First-principles data

At the transition-state theory on optB88-vdW//r2SCAN+rVV10 level, the reaction O-H* + Hf(OiPr)4 → O-Hf(OiPr)3* + iPrOH (Hf(OiPr)4 = tetraisopropoxohafnium) at a full inhibitor layer of bis(dimethylamino)dimethylsilane (bound by SiMe2(NMe2)2 + H* → SiC4H12N* + C2H7N; 2.1 per nm²) on OH-terminated amorphous SiO2 (4.1 OH nm⁻²) (surface cell area 1.45 nm², p = 10 Pa) (remark: not checked against measurements; one patch of a glass that a learned potential made; the separated products may be too high; the slab has a lower form; with estimated vibrations) shows an Arrhenius activation energy for desorption of the gaseous product at 250 °C of 0.55 eV and a log10 of the first-order rate constant for desorption of the gaseous product in s⁻¹ at 250 °C of 12.3.